Within GGA-PBEsol, nitrogen at the oxygen position (NO) (4-fold site) in InCu7O4 in C2/m (sublattice concentration 1/12) is found to have a substitution energy of 2.17 eV.
Zinc at the indium position (ZnIn) in InGaSe2 in P-6m2 (sublattice concentration 1/8) was studied in GGA-PBEsol (remark: doubtful: it includes the strain energy of another functional's geometry), where its substitution energy equals 0.53 eV.
Cd substituting for Ag in YAgO2 in P63/mmc (under +1.2% of biaxial strain in the (0001) plane (on the ordered crystal's own axes), 1 in 8) was studied in SevenNet-0 (machine-learned potential), where its substitution energy equals -0.58 eV.
Substitutional magnesium (MgAg) in Ag (sublattice concentration 1/27) was studied in PET-MAD-S 1.6 (machine-learned potential), where its substitution energy equals -0.53 eV.
Antimony at the tellurium position (SbTe) in 1T-TiTe2 in P-3m1 (sublattice concentration 1/18) was studied in PBE+D3(BJ), where its substitution energy equals 0.96 eV.
Silicon at the aluminum position (SiAl) (site 2 of 2) in NbNiAl2 in I-4m2 (sublattice concentration 1/18) was studied in GGA-PBEsol, where its substitution energy equals -0.37 eV.
Phosphorus at the oxygen position (PO) in MgO (sublattice concentration 1/16) was studied in SevenNet-0 (machine-learned potential), where its substitution energy equals 8.20 eV.
Magnesium at the silver position (MgAg) in Heusler LiAg2In (sublattice concentration 1/16) was studied in r2SCAN+D3(BJ) (remark: doubtful: it includes the strain energy of another functional's geometry), where its substitution energy equals 0.03 eV.
Ag substituting for Si in Ge3SiO8 in Cmmm (1 in 4) was studied in GGA-PBE, where its substitution energy equals 9.80 eV.
Silicon at the aluminum position (SiAl) (site 2 of 2) in Al2GaP3 in P3m1 (sublattice concentration 1/8) was studied in GGA-PBE, where its substitution energy equals 1.76 eV.
Hafnium at the tantalum position (HfTa) in TaNbN2 in P-6m2 (sublattice concentration 1/8) was studied in SevenNet-0 (machine-learned potential), where its substitution energy equals -0.96 eV.
Within PET-MAD-S 1.6 (machine-learned potential), bismuth at the lead position (BiPb) in PbGeO4 in Cmmm (sublattice concentration 1/4) is found to have a substitution energy of 0.03 eV.
Nickel at the cobalt position (NiCo) in a sheet of NbCoTe2 (sublattice concentration 1/8) was studied in PET-OMat-S (machine-learned potential), where its substitution energy equals -0.33 eV.
Within MACE-MPA-0+D3(BJ) (machine-learned potential), Hf substituting for Ti (site 2 of 2) in KLaTi2O6 in Cm (1 in 6) (remark: doubtful) is found to have a substitution energy of -1.18 eV.
Ru substituting for Mo (site 2 of 2) in WMo3N4 in P-3m1 (1 in 12) was studied in rev-vdW-DF2 (remark: doubtful: it includes the strain energy of another functional's geometry), where its substitution energy equals 1.95 eV.
Within r²SCAN, arsenic at the germanium position (AsGe) (next to 1 Ge and 3 Si) in Ge2Si3 in C2/m (sublattice concentration 1/12) is found to have a substitution energy of 0.60 eV.
Within DFT-LDA, bismuth at the tungsten position (BiW) (site 2 of 2) in W2Mo2SSe7 in P3m1 (sublattice concentration 1/6) (remark: doubtful: it includes the strain energy of another functional's geometry) is found to have a substitution energy of 5.01 eV.
Nitrogen at the oxygen position (NO) (next to 2 Nb) in ZrNbO4 in P-4m2 (sublattice concentration 1/16) was studied in PW91 (remark: doubtful: it includes the strain energy of another functional's geometry), where its substitution energy equals 1.84 eV.
Within GGA-PBE, cadmium at the indium position (CdIn) (site 3 of 3) in In3AlO6 in R3 (sublattice concentration 1/12) is found to have a substitution energy of 2.83 eV.
Ga substituting for Al in Zr4CdAlC2 in P-6m2 (under -0.75% of biaxial strain in the (0001) plane, 1 in 4) was studied in GGA-PBE, where its substitution energy equals -0.26 eV.
Within RPBE, P substituting for N (next to 3 Ti and 3 V) in VZrTiN3 in P3m1 (1 in 12) (remark: doubtful: it includes the strain energy of another functional's geometry) is found to have a substitution energy of 2.08 eV.
Phosphorus at the selenium position (PSe) (site 4 of 5) in a sheet of Sn3SSe5 (sublattice concentration 1/15) was studied in GGA-PBEsol, where its substitution energy equals 1.92 eV.
Within GGA-PBE, Cl substituting for O (3-fold site) in SrSnO3 in Imma (1 in 24) is found to have a substitution energy of 2.89 eV.
Within GGA-PBE, Sn substituting for In (site 2 of 6) in In6PAs3Sb2 in Cm (1 in 12) (remark: doubtful: it includes the strain energy of another functional's geometry) is found to have a substitution energy of 0.12 eV.
Within DFT-LDA, indium at the aluminum position (InAl) in B2 NiAl (sublattice concentration 1/16) is found to have a substitution energy of 1.49 eV.
Sulfur at the nitrogen position (SN) (next to 1 Nb and 5 Zr) in Zr3NbN4 in Cmmm (sublattice concentration 1/16) was studied in PET-MAD-S 1.6 (machine-learned potential), where its substitution energy equals 1.99 eV.
Within rev-vdW-DF2, scandium at the niobium position (ScNb) in TaNbS2Se2 in P-6m2 (sublattice concentration 1/4) (remark: doubtful: it includes the strain energy of another functional's geometry) is found to have a substitution energy of -0.57 eV.
Ag substituting for Mg (site 3 of 3) in Mg3CdZn2O6 in P3m1 (1 in 9) was studied in MACE-MPA-0 (machine-learned potential), where its substitution energy equals 5.47 eV.
Within GGA-PBE, phosphorus at the germanium position (PGe) in Si2CGe in P3m1 (sublattice concentration 1/9) (remark: doubtful: it includes the strain energy of another functional's geometry) is found to have a substitution energy of -0.75 eV.
Sn substituting for Sb (site 1 of 2) in GaAl4As3Sb2 in Cm (1 in 6) was studied in PBEsol+D3(BJ) (remark: doubtful: it includes the strain energy of another functional's geometry), where its substitution energy equals 1.00 eV.
Substitutional silicon (SiAl) in Al (sublattice concentration 1/27) was studied in revTPSS (remark: doubtful: it includes the strain energy of another functional's geometry), where its substitution energy equals 0.34 eV.
Bromine at the sulfur position (BrS) in Janus SnSSe in P3m1 (sublattice concentration 1/9) was studied in r²SCAN (remark: doubtful: it includes the strain energy of another functional's geometry), where its substitution energy equals -0.05 eV.